First-principles data

PBE+SOC run on LiI (P63mc), +1.5% shear strain between [11-20] and [0001] finished: energy relative to the unstrained structure = 0.084 meV per atom, shear stress = 0.055 GPa
PET-OMat-S+D3(BJ) (machine-learned potential) run on tetragonal Al₃P₂Sb (I4̄m2), +0.8% (001) biaxial strain finished: energy relative to the unstrained structure = 0.876 meV per atom, direction-averaged in-plane stress σ_ip (positive for tension) = 0.763 GPa
CHGNet 0.3.0 (machine-learned potential) run on LaCo2B2 (I4/mmm), +3% uniaxial strain along [001], other dimensions held finished: energy relative to the unstrained structure = 5.849 meV per atom, uniaxial normal stress (compression negative) = 4.471 GPa
LDA run on halite (NaCl), -1.5% (001) biaxial strain finished: energy relative to the unstrained structure = 2.397 meV per atom, direction-averaged in-plane stress σ_ip (positive for tension) = -1.330 GPa
PET-OMat-S (machine-learned potential) run on MgZnO2 (P3m1), -1% biaxial strain in the (0001) plane finished: energy relative to the unstrained structure = 1.585 meV per atom, direction-averaged in-plane stress σ_ip (positive for tension) = -2.053 GPa
r²SCAN run on ScAuGe (P63mc), +1% biaxial strain in the (0001) plane finished: energy relative to the unstrained structure = 3.099 meV per atom, direction-averaged in-plane stress σ_ip (positive for tension) = 2.612 GPa
PET-MAD-S 1.6 (machine-learned potential) run on cubic BAs (F4̄3m), -2.25% axial strain along [110] at fixed cross-section finished: energy relative to the unstrained structure = 6.909 meV per atom, uniaxial normal stress (compression negative) = -7.326 GPa
GGA-PBE run on ferroelectric NaNO₂, shear strain of +0.75% between the [010] and [100] directions finished: energy relative to the unstrained structure = 0.020 meV per atom, shear stress = 0.076 GPa
MACE-MPA-0 (machine-learned potential) run on tetragonal Ge₃Si (P4̄m2), +1.5% (001) biaxial strain finished: energy relative to the unstrained structure = 3.720 meV per atom, direction-averaged in-plane stress σ_ip (positive for tension) = 1.733 GPa
GFN1-xTB (tight binding) run on hexagonal graphite (C), -4.5% axial strain along [112̄0] at fixed cross-section finished: energy relative to the unstrained structure = 68.44 meV per atom, uniaxial normal stress (compression negative) = -59.85 GPa
SevenNet-0 (machine-learned potential) run on rocksalt NbC, uniaxial strain ∥ [001]: +0.75% finished: energy relative to the unstrained structure = 0.977 meV per atom, uniaxial normal stress (compression negative) = 3.638 GPa
r²SCAN run on cubic Au (Fm3̄m), +1% (001) biaxial strain (remark: doubtful) finished: energy relative to the unstrained structure = -0.585 meV per atom
r2SCAN+D3(BJ) run on tetragonal Zn₂SSe (P4̄m2), +4.5% (001) biaxial strain finished: energy relative to the unstrained structure = 20.93 meV per atom, direction-averaged in-plane stress σ_ip (positive for tension) = 3.491 GPa
r²SCAN run on wurtzite BeO, -1% (0001) biaxial strain finished: energy relative to the unstrained structure = 2.682 meV per atom, direction-averaged in-plane stress σ_ip (positive for tension) = -5.744 GPa
r²SCAN run on CaF2 (Fm-3m), +1% uniaxial strain along [001] finished: energy relative to the unstrained structure = 0.157 meV per atom, uniaxial normal stress (compression negative) = 1.499 GPa
MEAM (force field) run on Al (Fm-3m), -2% uniaxial strain along [001] finished: energy relative to the unstrained structure = 1.519 meV per atom, uniaxial normal stress (compression negative) = -1.479 GPa
GGA-PBEsol run on tetragonal TiSiO₄ (I4̄m2), uniaxial strain ∥ [110]: +2.4% finished: energy relative to the unstrained structure = 3.990 meV per atom, uniaxial normal stress (compression negative) = 5.487 GPa
PET-OMat-S (machine-learned potential) run on trigonal GaAl₂P₂Sb (P3m1), uniaxial strain ∥ [0001]: +2% finished: energy relative to the unstrained structure = 3.577 meV per atom, uniaxial normal stress (compression negative) = 2.413 GPa
GGA-PBEsol run on orthorhombic SnSi₃ (Fmm2), +1% (001) biaxial strain, out-of-plane dimension fixed finished: energy relative to the unstrained structure = 2.387 meV per atom, direction-averaged in-plane stress σ_ip (positive for tension) = 1.581 GPa
GGA-PBE run on cubic Cs₂TiCl₆ (Fm3̄m), -0.8% (001) biaxial strain finished: energy relative to the unstrained structure = 0.189 meV per atom, direction-averaged in-plane stress σ_ip (positive for tension) = -0.117 GPa
GFN1-xTB (tight binding) run on ZB GaAs, uniaxial strain ∥ [001]: -1.5% finished: energy relative to the unstrained structure = 0.859 meV per atom, uniaxial normal stress (compression negative) = -0.774 GPa
revPBE+D3(BJ) run on wurtzite InN (P6₃mc), +3% (0001) biaxial strain finished: energy relative to the unstrained structure = 19.29 meV per atom, direction-averaged in-plane stress σ_ip (positive for tension) = 6.419 GPa
SevenNet-l3i5 (machine-learned potential) run on BeSO4 (I-4), -1% biaxial strain in the (001) plane finished: energy relative to the unstrained structure = 0.348 meV per atom, direction-averaged in-plane stress σ_ip (positive for tension) = -0.450 GPa
MACE-MPA-0 (machine-learned potential) run on rhombohedral Ta₂NbN₃ (R32), +1.2% (0001) biaxial strain finished: energy relative to the unstrained structure = 7.854 meV per atom, direction-averaged in-plane stress σ_ip (positive for tension) = 9.521 GPa
MACE-MPA-0 (machine-learned potential) run on α-GeTe, +1.6% (0001) biaxial strain finished: energy relative to the unstrained structure = 3.106 meV per atom, direction-averaged in-plane stress σ_ip (positive for tension) = 1.089 GPa
SevenNet-l3i5 (machine-learned potential) run on ZrPtGe (F-43m), -1% uniaxial strain along [110] finished: energy relative to the unstrained structure = 0.627 meV per atom, uniaxial normal stress (compression negative) = -0.992 GPa
PET-OMat-S (machine-learned potential) run on zincblende AlAs (F4̄3m), uniaxial strain ∥ [111]: -0.5% finished: energy relative to the unstrained structure = 0.215 meV per atom, uniaxial normal stress (compression negative) = -0.599 GPa
GGA-PBE run on hexagonal SiGe (P6̄m2), +2.4% (0001) biaxial strain finished: energy relative to the unstrained structure = 14.18 meV per atom, direction-averaged in-plane stress σ_ip (positive for tension) = 4.080 GPa
RPBE run on rhombohedral SnGeSSe (R3m), +1.5% (0001) biaxial strain finished: energy relative to the unstrained structure = 3.050 meV per atom, direction-averaged in-plane stress σ_ip (positive for tension) = 1.049 GPa
PET-OMAD-S (machine-learned potential) run on rock-salt SrO (Fm-3m), +2.25% biaxial strain in the (001) plane, other dimensions held finished: energy relative to the unstrained structure = 10.89 meV per atom, direction-averaged in-plane stress σ_ip (positive for tension) = 4.333 GPa
MACE-MPA-0 (machine-learned potential) run on D022 TiAl3 (I4/mmm), +2% uniaxial strain along [110] finished: energy relative to the unstrained structure = 5.080 meV per atom, uniaxial normal stress (compression negative) = 5.057 GPa
PBE+D3(BJ) run on trigonal SrGaSnH (P3m1), -0.8% (0001) biaxial strain finished: energy relative to the unstrained structure = 0.976 meV per atom, direction-averaged in-plane stress σ_ip (positive for tension) = -0.995 GPa